Simulation summary

We ran transition-state theory on r2SCAN+rVV10 on the reaction Si2Cl6(g) → Si2Cl5* + Cl* (dissociative adsorption) at the two atoms of one dimer (bare Ge and bare Ge) on otherwise H-covered Ge(001) with a (2×1) reconstruction (surface supercell of 2.56 nm²) (remark: this method missed its lab check on barriers; a barrierless path may exist) and found that its log10 of the rate of crossing the barrier in s⁻¹ (from the gas at 1 Torr, per free site, 300 °C) is 0.3, its log10 of the rate of crossing the barrier in s⁻¹ (from the gas at 1 Torr, per free site, 400 °C) is 0.3, its log10 of the rate of crossing the barrier in s⁻¹ (from the gas at 1 Torr, per free site, 500 °C) is 0.3, its log10 of the rate constant of crossing the barrier in s⁻¹ (from the adsorbed state, 300 °C) is 8.3, its log10 of the rate constant of crossing the barrier in s⁻¹ (from the adsorbed state, 400 °C) is 8.8 and its log10 of the rate constant of crossing the barrier in s⁻¹ (from the adsorbed state, 500 °C) is 9.2.
When the reaction O-Zr(C5H5)(NMe2)2* + H2 → O-ZrH(C5H5)(NMe2)* + HNMe2 (co-reactant's ligand exchange; following O-H* + ZrCp(NMe2)3 → O-Zr(C5H5)(NMe2)2* + HNMe2; the grafted Zr is bonded to one O of the surface) on hydroxylated α-cristobalite SiO2(101) (single silanols, 4.9 OH/nm²) (simulation cell of area 1.63 nm²) is calculated with transition-state theory on HSE06-D3(BJ)//r2SCAN+rVV10 (remark: r2SCAN+rVV10 missed its lab check on barriers), the log10 of the rate of crossing the barrier in s⁻¹ (from the gas at 1 Torr, per free site, 100 °C) is -8.5, the log10 of the rate of crossing the barrier in s⁻¹ (from the gas at 1 Torr, per free site, 200 °C) is -5.8, the log10 of the rate of crossing the barrier in s⁻¹ (from the gas at 1 Torr, per free site, 300 °C) is -4.0 and the log10 of the rate of crossing the barrier in s⁻¹ (from the gas at 1 Torr, per free site, 400 °C) is -2.7.
We ran transition-state theory on HSE06-D3(BJ)//r2SCAN+rVV10 with a ωB97M-V cluster correction on the reaction Si-H* + InCl3 → Si-InCl2* + HCl (ligand exchange on a hydrogen-ended surface) on H-terminated Si(100)-(2×1) with one H per dimer atom (simulation cell of area 1.18 nm²) (remark: not checked against measurements; a higher saddle may lie on the way; other bonds change too) and found that its log10 of the rate of crossing the barrier in s⁻¹ (from the gas at 1 Torr, per free site, 100 °C) is -5.5, its log10 of the rate of crossing the barrier in s⁻¹ (from the gas at 1 Torr, per free site, 200 °C) is -4.0, its log10 of the rate of crossing the barrier in s⁻¹ (from the gas at 1 Torr, per free site, 300 °C) is -3.0, its log10 of the rate of crossing the barrier in s⁻¹ (from the gas at 1 Torr, per free site, 400 °C) is -2.2, its log10 of the rate constant of crossing the barrier in s⁻¹ (from the adsorbed state, 100 °C) is -4.3 and its log10 of the rate constant of crossing the barrier in s⁻¹ (from the adsorbed state, 200 °C) is -0.7.
When the reaction N-H* + BMe3 → N-BMe2* + CH4 (first ligand exchange) on (0001)-oriented beta-Si3N4 with surface concentrations of 6.0 NH2/nm2 and 6.0 NH/nm2 (simulation cell of area 1.50 nm²) is calculated with transition-state theory on r2SCAN+rVV10 (remark: this method missed its lab check on barriers), the log10 of the rate of crossing the barrier in s⁻¹ (from the gas at 1 Torr, per free site, 100 °C) is -9.6, the log10 of the rate of crossing the barrier in s⁻¹ (from the gas at 1 Torr, per free site, 200 °C) is -7.7, the log10 of the rate of crossing the barrier in s⁻¹ (from the gas at 1 Torr, per free site, 300 °C) is -6.5, the log10 of the rate of crossing the barrier in s⁻¹ (from the gas at 1 Torr, per free site, 400 °C) is -5.6, the log10 of the rate constant of crossing the barrier in s⁻¹ (from the adsorbed state, 100 °C) is -5.8 and the log10 of the rate constant of crossing the barrier in s⁻¹ (from the adsorbed state, 200 °C) is -1.7.